Simulation summary

[HSE] Ti10B5CSi4 (Pm, no. 6), +0.5% strain applied along the [100] axis: computed bandgap = 0.00 eV
[PET-OMat-S (machine-learned potential)] Ag9Cu (C2/m), at 8 GPa: mean atomic volume = 16.1 Å3/atom
[GGA-PBEsol] Nb2MoO6 (P-31c): near-Fermi-level density of states (DOS, window half-width ≈ 0.4 eV) = 0.596 states/eV per atom, relative energy taking the P-31m atomic ordering with 67% unlike-species pairs as zero = -81.55 meV/atom
[GGA-PBEsol] Co3Ni (P-6m2), +0.5% biaxial strain in the (0001) plane: unit-cell parameter a = 2.474 Å, c-axis lattice parameter = 7.950 Å, calculated density = 9.276 g cm⁻³, avg. NN distance r_NN = 2.444 Å, minimum first-shell distance around Ni = 2.454 Å, first-shell Ni bond distance (max.) = 2.474 Å
[PET-OMat-S (machine-learned potential)] ZrCu2Sn (P63/mmc, no. 194), -2.4% biaxial strain parallel to (0001): mean atomic volume = 16.7 Å3/atom
[MACE-MPA-0 (machine-learned potential)] CdZn4Se3Te2 (Cm, no. 8): modulus of rigidity (Hill average) = 19.97 GPa, Young's modulus (Voigt–Reuss–Hill average) = 52.45 GPa, Poisson's ratio from the Hill-averaged bulk and shear moduli = 0.313, longitudinal wave speed c_L in a polycrystal = 3.730 km s⁻¹, v_t (polycrystal) = 1.945 km s⁻¹, θ_D from the mean sound velocity = 215.3 K
[MACE-MPA-0 (machine-learned potential)] copper chromium disulfide (P63/mmc, no. 194): ΔH_f = -0.47 eV/atom
[BEEF-vdW] BaMgYTaO6 (F-43m, no. 216) (remark: without LO-TO splitting): highest Γ-point phonon frequency = 814 cm-1
[GGA-PBEsol] Mo2Si (I4/mcm, no. 140): mean atomic volume = 14.3 Å3/atom
[LDA] ordered MoS1.5Se0.5 (R3m, no. 160) (remark: doubtful: it includes the strain energy of another functional's geometry): ΔH_f = -1.03 eV/atom
[r²SCAN] Rb3TaSeTe3 (R3m, no. 160): computed E_g (direct) = 1.769 eV
[PBEsol0] Pb2TiO3F2 (P4/nmm, no. 129): computed bandgap = 4.53 eV
[r²SCAN] C15 HoAl2 (remark: not the ground state): mean atomic volume = 19.8 Å3/atom
[revTPSS] Ag3CuBr8 (R-3m), at 2 GPa: mean atomic volume = 24.2 Å3/atom
[LDA] BaYCu2Ge2 (P-3m1, no. 164): ΔH_f = -0.59 eV/atom
[MEAM (force field)] Pt5Ni2 (I4/mmm), +1.5% uniaxial strain along [110]: strain-induced change in total energy = 1.605 meV/atom, axial stress under uniaxial loading (tensile positive) = 2.507 GPa